Computed values

- GeO₆SnZn₂ (R3), under uniaxial strain of +1.5% in the [0001] direction: PBEsol average electron effective mass 0.19 m₀
- half-Heusler BiCoZr, under biaxial strain of +3% in the (110) plane: r2SCAN (remark: doubtful) average electron effective mass 1.64 m₀
- BN₂Na₃ (P2₁/c), under biaxial strain of +0.8% in the (100) plane: r2SCAN average electron effective mass 0.46 m₀
- InN₆Sc₄Y (Cm): LDA average electron effective mass 0.27 m₀
- half-Heusler LiMgP: PBE+D3 average electron effective mass 0.32 m₀
- Hf3ZrO8 (P-42m), -1% uniaxial strain along [001]: GLLB-SC average electron effective mass 1.15 m₀
- GeO₄Sn (P321): PBEsol average electron effective mass 0.42 m₀
- HfZr2TiO8 (I-42m), +1.6% uniaxial strain along [001], other dimensions held: PBE (remark: doubtful) average electron effective mass 3.00 m₀